First-principles data

A substitutional zinc impurity at the magnesium site in B1 MgO was studied in r2SCAN meta-GGA, where its shortest Zn–O separation, defect charge +1 equals 2.02 angstrom and its displacement of Zn from the lattice site in charge state +1 equals 0.00 angstrom.
Within BEEF-vdW + harmonic transition-state theory on rescaled rev-vdW-DF2 geometries and vibrations, inward H diffusion at stepped Ir(211) (the most weakly bound atom of an adsorbed layer of 9.6 H atoms/nm² (7 per cell), with the others left on the surface, from its most stable site on the surface to that up to 2.15 Å deep, no tunneling) (remark: not checked against measurements) is found to have a log10 of the rate coefficient in 1/s at 200 °C of -1.2, a log10 of the rate coefficient in 1/s at 300 °C of 1.3 and a log10 of the rate coefficient in 1/s at 400 °C of 3.1.
Within r2SCAN on r2SCAN+rVV10 geometries, a surface Mo atom (bonded to 10 Mo, and to Al of the adsorbate; level with the adsorbate-free surface's top heavy atom; one of 2 alike) beside the adsorbed product of the step AlMe2* → AlMe* + Me* (earlier: AlMe3 monomer dissociates at its bond to Me) on bare Mo(110) (coverage 0.89 per nm²) (remark: the product may have lower forms) is found to have a net Bader charge of the molybdenum atom in the ground state of -0.41 e, an atoms-in-molecules (AIM) charge on Mo with the core vacancy present and its charge counted of -0.87 e and a range of initial-state Mo 3d5/2 core-level shifts among like atoms (max − min) of 0.25 eV.
Within HSE06 on r2SCAN geometries, an In atom (neighbours O at 2.08, 2.11, 2.12 and 2.18 Å; nearest metal Zn at 2.96 Å; 2.19 Å from the defect) with the most spin in its sphere at an O vacancy holding one H (charge 0; as H on metal; the missing O was bonded to 1 In, 1 Ga and 1 Zn; nearest metals Zn at 1.9 Å, Ga at 1.9 Å, In at 2.2 Å, Ga at 3.3 Å and Ga at 3.8 Å) in amorphous In-Ga-Zn oxide (In:Ga:Zn = 3:2:1) (remark: a learned potential made the glass; this form is never the stable one in HSE06) is found to have a s-projected atomic spin population (PAW sphere) of 0.081 electrons, a spin-up minus spin-down p occupancy of the atom's PAW sphere of 0.058 electrons and a d spin density integrated over the atom's PAW sphere of 0.011 electrons.
Within r2SCAN + SOC + Boltzmann transport with a constant mean free path, Re2P (Pnma) (r2SCAN structure, axes b < a < c) (remark: the same calculation in r2SCAN missed its lab check) is found to have a single-band carrier concentration at 295 K from the absolute value of the mean RH of 15.8 ×10²² cm⁻³ and a carrier Hall mobility normalised to a mean free path of 1 nm at 295 K of 0.283 cm² V⁻¹ s⁻¹.
An O atom (neighbours Ga at 1.83 Å (which has 3 O), In at 2.12 Å (5 O), In at 2.14 Å (6 O); 2.92 Å from the defect) at an O vacancy holding one H (charge 0; as H on metal; the missing O was bonded to 2 Ga and 1 Zn; nearest metals Zn at 1.7 Å, Ga at 1.7 Å, Ga at 2.7 Å, Ga at 3.6 Å and In at 3.8 Å) in a-InGaZnO4 (low density, 4.75 g/cc) was studied in LAK on r2SCAN geometries (remark: a learned potential made the glass; it may ionize in a larger cell; this form is never the stable one in HSE06), where its s-projected atomic spin population (PAW sphere) equals 0.007 electrons and its spin-up minus spin-down p occupancy of the atom's PAW sphere equals 0.042 electrons.
A substrate-free layer, 1.02 nm thick, parallel to the (100) plane of cubic Al3Sc (No. 221) (thickness 5 atomic layers, two Al-terminated surfaces, plus an ordered top-side Cl adlayer, areal density 6 at./nm², T = 300 K, I ∥ [011]) was studied in PBEsol on rescaled r2SCAN geometries (remark: not checked against measurements), where its G_ball/W equals 5.08 G₀/nm, its ballistic conductance normalised to cross-sectional area equals 0.387 ×10¹⁵ S/m², its ballistic conductance per unit area relative to bulk equals 0.671, its electrical conductivity normalized to the bulk value for the same constant relaxation time equals 0.546 and its ballistic conductance relative to the clean film along the same crystal direction equals 0.745.
The removal of one surface atom as SiF4(g) on Cl-passivated Si(111) (one Cl per top Si atom) in which 7.8 Cl/nm² have been swapped for F (1.15 nm² slab cell) was studied in HSE06//r2SCAN+rVV10 (remark: not checked against measurements; an upper bound), where its lowest removal energy found among the sites, with any ligands supplied by the surface equals 4.84 eV.
A substitutional tellurium impurity at the oxygen site in monoclinic HfO2 (No. 14) (O site in a shell of 4 Hf, mean radius 2.20 Å, charge states +5 and +4 with net moments of 1 μB and 0 μB respectively, the +4 state being metastable) was studied in HISS (remark: it has rearranged away from the named sites; one charge is never the lowest (negative U); an unsure charge correction; such values missed their lab check), where its vertical photoluminescence energy for electron capture at charge +5 equals 3.97 eV and its E_abs for electron photoemission to the conduction band from q = +4 (vertical) equals 5.97 eV.
the WF6 + SiH3OH → W(OSiH3)F5 + HF transition state (gas phase) (singlet path; second reactant: a molecular model of a lone silanol, in its smallest model; surface modeled: silica) was studied in ωB97X-D3(BJ), where its magnitude of the imaginary vibrational frequency equals 379 cm^-1 and its Hirshfeld partial charge summed over the first reactant's atoms equals -0.05 e.
Within r2SCAN meta-GGA, Mn at the Σ9 (111)/(-1-15)[1-10] asymmetric tilt grain boundary in fcc Cu (substituting for Cu 1.0 Å from the boundary plane, one solute atom per 1.00 nm²) (remark: this method missed its lab check) is found to have an impurity segregation energy with respect to the substitutional position in bulk Cu (negative = attractive) of -0.19 eV.
Within r2SCAN+rVV10 on rescaled r2SCAN geometries, a carbon interstitial in cubic RuAl (No. 221) (lowest-energy site, C coordinated by 2 Al and 4 Ru, C referenced to diamond) (remark: not checked against measurements) is found to have a heat of solution without zero-point correction of 1.20 eV.
the second transition state in the aqueous oxidation of the Si-Si bond of SiF3-SiH3 (a cluster model of silicon) by HO2⁻ (3 further explicit waters, etchant at 1 mol/L, multistep oxidation; at this point: 2 H transfers) was studied in B3LYP-D4/C-PCM, where its Si–Si distance to the leaving group equals 2.347 angstrom and its magnitude of the imaginary vibrational frequency equals 695 cm^-1.
A substitutional antimony impurity at the indium site in zinc blende InP (uncharged) was studied in DFT (PBEsol) (remark: from a small supercell, whose images affect the defect strongly; the force constants are rough), where its isotropic on-site force constant of Sb equals 7.7 eV/Å².
La doping on the Hf site in an amorphous HfO2 capacitor stack with Ru(0001) electrodes on both sides (2.6 angstrom from the electrode's outer atomic plane at interface no. 1, bonding partners 5 O and 3 Ru, 10.5×10¹³ per square centimetre) was studied in DFT (PBEsol) (remark: one site in one model; includes a wider rearrangement of the stack; not checked against measurements), where its energy of formation with respect to double hexagonal close-packed lanthanum and hexagonal close-packed hafnium, with the Fermi level set by the electrode equals -0.43 eV.
Within HSE06 hybrid DFT, a carbon interstitial in zinc blende Si0.5Ge0.5 (No. 216) (an ordered alloy, charge +1, spin 1/2, about C2v symmetry, nucleus: C with 2 Si at 1.84 Å and 1 Ge at 1.88 Å, part of the defect and with the most spin) (remark: sensitive to the k-mesh) is found to have a Voronoi atomic spin population ρ of 0.585 electrons, a s-projected spin magnetization within the atom's PAW sphere of 0.019 electrons and a site-projected net spin of p character (PAW sphere) of 0.295 electrons.